Calculated properties

A surface Rh atom (bonded to 9 Rh, and to O of the adsorbate; 0.1 Å above the adsorbate-free surface's top heavy atom; one of 2 alike) beside reacted Cr(CO)6 (split into C4CrO4 (on Rh) and 2 × CO (on Rh)) on bare Rh(111) (coverage 1.01 per nm²) was studied in r2SCAN+rVV10 (remark: other products may be lower), where its minimum Rh–Rh bond length equals 2.61 Å, its upper end of the Rh–Rh bond-length range equals 2.75 Å and its d(Rh–O_ads) equals 2.26 Å.